DFT results

rev-vdW-DF2 gives Ag1 Au3 C8 [#38] (using the AgAu₃O₈ cell parameters) a DOS near EF (about ±0.4 eV) of 0.452 states/eV per atom.
LDA gives SnSTe [P3m1] a DOS near EF (about ±0.4 eV) of 0.424 states/eV per atom.
PBE predicts that Ba2 Ca2 Cu3 Hg1 O8 [#123] (biaxially strained by +1% in the (001) plane, cell otherwise fixed) (remark: doubtful: the average over energy may be far from the value at the Fermi level itself, and can even change the other way) has a DOS near EF (about ±0.4 eV) of 0.160 states/eV per atom.
PBEsol gives Hf3Ti2Ga3 [P63/mcm] (+1.6% biaxial strain in the (0001) plane, other dimensions held) (remark: doubtful) a DOS near EF (about ±0.4 eV) of 0.912 states/eV per atom and a spin polarisation in the vicinity of the Fermi level of -4.04 %.
TPSS gives Li2CaSi [Pm-3m] a DOS near EF (about ±0.4 eV) of 0.446 states/eV per atom.
PBE predicts that HfGeN2 [P4/mmm] has a DOS near EF (about ±0.4 eV) of 0.280 states/eV per atom.
r2SCAN gives cobalt disilicide (CoSi₂) [#64] a DOS near EF (about ±0.4 eV) of 0.267 states/eV per atom.
r2SCAN gives Hf2Ti3NbN6 [C2/m] (-2% biaxial strain in the (001) plane) a DOS near EF (about ±0.4 eV) of 0.384 states/eV per atom, a strain-induced change in total energy of 17.81 meV per atom and a mean in-plane stress σ∥ (positive = tensile) of -13.83 GPa.
r2SCAN gives Li1 O3 Zn2 [#15] (uniaxial [010] strain of -0.8%) (remark: doubtful) a DOS near EF (about ±0.4 eV) of 0.563 states/eV per atom.
LDA gives La1 Mn1 Si1 [#129] (without spin polarization) a DOS near EF (about ±0.4 eV) of 1.309 states/eV per atom.
PBEsol gives Fe9PtPdNi [Amm2] (-4.5% biaxial strain in the (100) plane) a DOS near EF (about ±0.4 eV) of 1.158 states/eV per atom, a spin polarisation in the vicinity of the Fermi level of -30.03 %, a highest spin moment of any atom of 2.585 Bohr magnetons and a mean in-plane stress σ∥ (positive = tensile) of -8.137 GPa.
PBEsol predicts that Al2 Ta1 Ti1 [#38] ((010) in-plane biaxial strain of +2%) has a DOS near EF (about ±0.4 eV) of 0.674 states/eV per atom, a strain-induced change in total energy of 11.74 meV per atom and a mean in-plane stress σ∥ (positive = tensile) of 5.858 GPa.
PBEsol predicts that MnNi3Al2 [I4/mmm] (I4/mmm order with 56% unlike pairs) has a DOS near EF (about ±0.4 eV) of 0.602 states/eV per atom, a spin polarisation in the vicinity of the Fermi level of -17.95 %, a highest spin moment of any atom of 3.325 Bohr magnetons and an energy relative to the P4/mmm ordering of -18.66 meV per atom.
PBEsol predicts that Ge2 Hf5 Si6 W3 [#25] (uniaxial [010] strain of +1.2%) has a DOS near EF (about ±0.4 eV) of 0.435 states/eV per atom, a strain-induced change in total energy of 0.888 meV per atom and a uniaxial stress σ (positive in tension) of 1.621 GPa.
PBEsol predicts that Ag1 Al3 Cu3 Pt5 [#10] ((100) in-plane biaxial strain of -2%) has a DOS near EF (about ±0.4 eV) of 0.217 states/eV per atom, a strain-induced change in total energy of 11.82 meV per atom and a mean in-plane stress σ∥ (positive = tensile) of -6.944 GPa.
AM05 predicts that Co1 Ni1 O2 [#10] (biaxially strained by +2.4% in the (100) plane, cell otherwise fixed) (remark: doubtful) has a DOS near EF (about ±0.4 eV) of 1.088 states/eV per atom.